Simulation summary

Formula  Symmetry  System  Functional  DOS near E_F (about ±0.2 eV) [states/eV per atom]
Pd4Ni2Ge2Si (010)  Amm2  5.4 Å thin film  GGA-PBEsol  0.469